Simulation summary

r2SCAN on HSE06 geometries run on wurtzite AlN in P63mc, B on Al's site next to Sc on Al's site, charge +1, spin 1/2, about Cs symmetry, nucleus: Sc with 4 N at 2.03 to 2.12 Å, part of the defect, 3.01 Å from the atom with the most spin (remark: not checked against measurements) finished: scandium-45 quadrupole coupling constant (QCC) = -11.6 MHz